DFT results

Formula & System & Functional & Remark & Result \\
\hline
breaking of the Si–C bond in Si(CH$_{2}$SiH$_{3}$)$_{2}$(OH)-CH$_{2}$SiH$_{3}$ (model cluster for SiC or SiCO) by aqueous HF & 3 extra explicit H2O, [etchant] = 1 M, dissociative mechanism & LC-ωPBE-D3(BJ)/SMD//B3LYP-D4 & this method missed its lab check; the change with temperature is unreliable & log10 k (Eyring, per bond, k in s⁻¹, 80 °C, 1 M etchant) -11.0 \\
the aqueous cleavage of the Si-O bond of Si(OSiH3)F2-OSiH3 (a cluster model of SiO2) by water (helped by HF) & 3 further explicit waters, etchant at 1 mol/L, associative path & PBE0-D3(BJ)/SMD//B3LYP-D4 & this method missed its lab check; the change with temperature is unreliable & log10 k (Eyring, per bond, k in s⁻¹, 80 °C, 1 M etchant) 1.9 \\
Zn–O scission by HF$_{2}$⁻(aq) in a cluster model of In, Ga, Zn or Sn oxide such as IGZO or ITO (Zn(OH)(H$_{2}$O)$_{2}$–OSn(OH)$_{3}$) & 3 additional explicit waters, etchant concentration 1 mol/L, via initial coordination of the entering group to the metal & PBE0-D3(BJ)/SMD//B3LYP-D4 & this method missed its lab check; the change with temperature is unreliable; the metal has fewer neighbors than in many solids, so may react far more easily than its film; the metal may hold too few waters; ωB97M-V's barriers on metals are below measured ones; forms with a further bridge, which can be much lower, were left out & log10 k (Eyring, per bond, k in s⁻¹, 80 °C, 1 M etchant) 6.9 \\
water-induced Ga–O bond scission in aqueous Ga(OH)F(H$_{2}$O)-OGa(OH)$_{2}$(H$_{2}$O) (a molecular model of Ga$_{2}$O$_{3}$) & microsolvated by 3 additional waters, hydrolysis in pure water & LC-ωPBE-D3(BJ)/SMD//B3LYP-D4 & this method missed its lab check; the change with temperature is unreliable; the metal has fewer neighbors than in many solids, so may react far more easily than its film; the metal may hold too few waters; ωB97M-V's barriers on metals are below measured ones; forms with a further bridge, which can be much lower, were left out & log10 k (Eyring, per bond, k in s⁻¹, 80 °C, pure water) 8.0; log10 k (Eyring, per bond, k in s⁻¹, 160 °C, pure water) 7.0 \\